Computed values

* H1 Li1 S1 (Pmc2_1): PBE relative energy vs. the Pcca polymorph -0.050 meV atom⁻¹